Calculations on H_i point defect near the interface of a-HfO2 on a-In3GaZn2O8 (2.9 Å inside a-HfO2 from interface 2, coordinated by 1 O (q = +1) or by 2 Hf and 1 Zn (q = -1)) with TASK (remark: one site in one model; one charge is only metastable; its depth differs with its charge; the same calculation in HSE06 missed its lab check) yield a defect level (+1/-1) above E_V of a-In3GaZn2O8 of 2.72 eV.